Computed values

crystal	space group	system	method	remark	result
Ca6AuZn5	Cmmm	(100) surface, 7.7 Å film	PBEsol	-	surface formation energy 0.8 J m-2
cubic YLaMg4	F-43m	In dopant on a Mg site, 1 out of 32	r2SCAN	-	substitution energy -1.0 eV
monoclinic ordered Ge2.5Si4.5C	Pm	Sn dopant on a Si site (site 4 of 9), 1 out of 18	PBEsol	-	theoretical ε(lowest unoccupied) − ε(highest occupied) 0.000 eV
tetragonal ordered AlP0.25As0.75	I-42m	-	HSE06+SOC	-	theoretical widest gap in the density of states around EF 1.965 eV; theoretical ε(lowest unoccupied) − ε(highest occupied) 1.965 eV
tetragonal AgCoY2	P4/mmm	(110) surface, 4.7 Å slab	HSE06	doubtful	workfunction 2.9 eV
rhombohedral Al3Ga4InSb8	R3m	Cd dopant on a Ga site (site 4 of 4), 1 out of 16	HSE06	-	theoretical ε(lowest unoccupied) − ε(highest occupied) 0.000 eV
LuCrO4	I41/amd	(110) surface, 9.9 Å film	PBEsol+DMFT	-	maximum long-time d-shell magnetic moment in the paramagnetic phase 1.778 μB; max. instantaneous d moment 2.215 μB
tetragonal Pd5Ti3	P4/mmm	Zr dopant on a Ti site (next to 9 Pd and 5 Ti), 1 out of 12	HSE06	-	N(E) within ~0.4 eV of EF 0.462 states/eV per atom
trigonal Ta2ScSr3O9	P-3m1	neutral antisite Sc on the Sr sublattice (site 1 of 2), 30-atom simulation cell, with respect to the elemental phases	r2SCAN	-	defect formation energy 3.4 eV
Cs2PbSn2Te4	C2/m	-	HSE06	-	unit cell dimension a 18.98 Å; cell length b 4.488 Å; c lattice constant 9.696 Å; ρ_calc 5.518 g/cm3; average nearest-neighbor distance 3.132 Å; β angle of the conventional unit cell 117.2 °
rhombohedral AgAsO3	R-3	-	r2SCAN	-	unit cell dimension a 4.899 Å; c lattice constant 17.20 Å
Lu2ZnO4	C2/m	Er substituting for Lu (site 2 of 2), 1 in 8	PBEsol	-	theoretical widest gap in the density of states around EF 1.198 eV; theoretical ε(lowest unoccupied) − ε(highest occupied) 0.824 eV